With vdW-DF-cx, we obtain for Pd4AuIn (C2/m) (at 3 GPa) an average DOS within approximately ±0.2 eV of the Fermi level of 0.476 states/eV per atom.
Calculations on VNbMo4 (P-3m1) with OFR2 yield a calculated bandgap of 0.0 eV.
With SevenNet-l3i5 (machine-learned potential), we obtain for La2Ni3Ga (P-6m2) (remark: without LO-TO splitting) a highest optical phonon frequency at Γ of 226 cm⁻¹.
Calculations on Ti$_{6}$Ru$_{2}$Zn$_{3}$Cd (I4mm) with GGA-PBEsol yield a ΔE$_{f}$ of -0.3 eV per atom.
Calculations on BaLaS$_{2}$F (P4/nmm) ((100) in-plane biaxial strain of +1%) with r2SCAN+D4 yield a volume of 26 A^3/atom.
Calculations on In3AlAs2Sb2 (Cmm2) (-0.5% uniaxial strain along [010]) with HSE06 yield a calculated direct gap E$_{g}$,dir of 0.554 eV, a strain energy E$_{s}$ of 0.185 meV/atom and a stress along the uniaxial loading direction (positive for tension) of -0.393 GPa.
With HSE06, we obtain for Al$_{3}$NP$_{2}$ (P3m1) (at p = 20 GPa) a volume of 15 A^3/atom.
With GGA-PBEsol, we obtain for MgZrMn$_{4}$ (F$\bar{4}$3m) (remark: without LO-TO splitting) a highest optical phonon frequency at Γ of 332 cm⁻¹.